Computed values

Calculations on a single F atom inserted into amorphous Ir₄₅Ta₅₅ (mean across supercells) with r²SCAN (remark: not checked against measurements; a site's energy may be too low, if the glass itself settled; a most stable site has a host atom moved to another place, and a lower one may have been missed; the search's rougher settings may have chosen the wrong site or path; a learned potential made the glass) yield a ZPVE correction to the minimum-site solution energy, F₂ gas reference of 0.03 eV.